Compound  Symmetry  Functional  Average interband ε₂ between 800 and 2500 nm
Ta2Te3  P21/m, no. 11  r2SCAN+rVV10  14